Computed values

Crystal, Case, Functional, Remark, Zinc 2p3/2 core-electron binding energy shift (ΔCEBE) from the same level in the substrate [eV], "Zn 2p3/2 XPS shift due to initial-state effects, measured from the substrate's own peak [eV]", Final-state relaxation term in BE(Zn 2p3/2) − BE(substrate Zn 2p3/2) [eV]
clean (10-10) surface of wurtzite ZnO, "surface Zn atom (bonded to 2 O, and to 2 F of the adsorbate; level with the adsorbate-free surface's top heavy atom) beside the adsorbed product of the step WF5* → WF4* + F* (earlier: WF6 dissociates at its bond to F), surface coverage 0.75 nm⁻²", r2SCAN ΔSCF on r2SCAN+rVV10 geometries, "its lab check passed, but had no case like this; the product may have lower forms", 0.88, 0.42, 0.46